monoclinic SnHf2Sb3 (P21/m)
functional: r²SCAN+rVV10
density: 9.95 g/cm³
energy relative to the most stable decomposition products: 15 meV atom⁻¹
cohesive energy (E_coh): 4.66 eV atom⁻¹
N(E_F): 0.30 per eV per atom